DFT results

At the r2SCAN on r2SCAN+rVV10 geometries level, an F atom (bonded to Ti of the surface; F-surface Ti 1.81 Å) of reacted NF3 (split into NO (with O from the slab, with no bond to the surface) and 3 × F (on Ti)) on bare anatase-phase TiO<sub>2</sub> (101) substrate (surface coverage 0.86 nm⁻²) (remark: other products may be lower) shows a F Bader charge (ground state) of -0.66 e, a final-state Bader charge of F, including the core-hole charge of 0.03 e and an adsorbate's uptake of Bader electrons in response to core ionisation (overstates the charge transfer) of 0.30.

According to r2SCAN on r2SCAN+rVV10 geometries, an F atom (in F5W; bonded to W; accepting 2 H bonds from N; one of 4 alike) of the adsorbed product of the step N-H* + WF6 → N-WF5* + HF on (111) surface of TiN with a full NH overlayer where the next nitrogen layer would lie (surface coverage 1.08 nm⁻²) (remark: an idealized termination; the product may have lower forms) has a F Bader charge (ground state) of -0.65 e, a final-state Bader charge of F, including the core-hole charge of 0.01 e, an adsorbate's uptake of Bader electrons in response to core ionisation (overstates the charge transfer) of 0.73 and an initial-state F 1s CLS range over like atoms (max − min) of 0.10 eV.

According to r²SCAN, fluorine at the oxygen position next to aluminum at the zirconium position (F<sub>O</sub>–Al<sub>Zr</sub>) in ordered Hf<sub>0.5</sub>Zr<sub>0.5</sub>O<sub>2</sub> (space group Pc) (polar orthorhombic phase, Hf and Zr in alternate (001) planes, charge -2, on the O site with 2 Zr at 2.04 to 2.16 Å and 1 Hf at 2.13 Å, atom: F with 1 Al at 1.92 Å, 1 Hf at 2.40 Å and 1 Zr at 2.47 Å, part of the defect) has a net Bader charge on F in the ground state of -0.88 e.

According to r2SCAN on r2SCAN+rVV10 geometries, an F atom (in F2N; bonded to N; one of 2 alike) of reacted NF3 (split into F2N (on Ge) and F (on Ge)) on hydrogen-passivated Ge(100)-2×1 surface with a single H on every dimer atom (surface coverage 0.78 nm⁻²) (remark: other products may be lower; less sure, as electrons probably drifted into a level that the hole pulls down) has a final-state Bader charge of F, including the core-hole charge of 0.15 e and an adsorbate's uptake of Bader electrons in response to core ionisation (overstates the charge transfer) of 0.36.

According to r2SCAN on r2SCAN+rVV10 geometries, an F atom (bonded to Hf of the surface) of reacted HF (split into F (on Hf) and H (on O)) on pristine surface of amorphous HfO<sub>2</sub> (surface coverage 0.84 nm⁻²) (remark: one small patch, and a learned potential made the glass; other products may be lower) has a F Bader charge (ground state) of -0.70 e, a final-state Bader charge of F, including the core-hole charge of 0.04 e and an adsorbate's uptake of Bader electrons in response to core ionisation (overstates the charge transfer) of 0.26.

At the r2SCAN on r2SCAN+rVV10 geometries level, an F atom (in C2H6FSi; bonded to Si, and to Mo of the surface) of reacted SiMe3F (split into C2H6FSi (on Mo) and CH3 (on Mo)) on adsorbate-free Mo (110) facet (surface coverage 0.89 nm⁻²) (remark: other products may be lower) shows a F Bader charge (ground state) of -0.88 e, a final-state Bader charge of F, including the core-hole charge of -0.12 e and an adsorbate's uptake of Bader electrons in response to core ionisation (overstates the charge transfer) of 0.56.

At the r2SCAN on r2SCAN+rVV10 geometries level, an F atom (in F5Mo; bonded to Mo; one of 2 alike) of reacted MoF6 (split into F5MoO (with O from the slab, on La) and F (on La)) on pristine hexagonal La<sub>2</sub>O<sub>3</sub>(0001) (surface coverage 0.83 nm⁻²) (remark: other products may be lower) shows a F Bader charge (ground state) of -0.56 e.

At the r2SCAN on r2SCAN+rVV10 geometries level, an F atom (in F2N; bonded to N; accepting an H bond from O; one of 2 alike) of reacted NF3 (split into F2N (on Ge) and F (on Si)) on Si<sub>0.5</sub>Ge<sub>0.5</sub>(100) with Si–OH and Ge–H on every dimer, alternating sides along the dimer row (surface coverage 0.82 nm⁻²) (remark: one random arrangement of the alloy; other products may be lower; less sure, as electrons probably drifted into a level that the hole pulls down) shows a final-state Bader charge of F, including the core-hole charge of 0.13 e and an adsorbate's uptake of Bader electrons in response to core ionisation (overstates the charge transfer) of 0.44.